First-principles data

SrAgPO4 (space group Cmcm) by WC => E_f -2.26 eV per atom
BaCuGaSn2 (space group I4mm) by r2SCAN+SOC => E_f -0.45 eV per atom
Cu2MoBr6 (space group R-3) by HSE06+D3(BJ) => E_f -0.70 eV per atom
SrBiPO6 (space group P312) by r2SCAN => E_f -1.93 eV per atom